1. TaNbO5 in No. 31, +1.5% biaxial strain in the (001) plane: DFT (LDA) CBM effective mass 0.55 m_e
2. Mg2Hg2Se3Te in Cm: DFT-PBE volume per atom 30 Å³/atom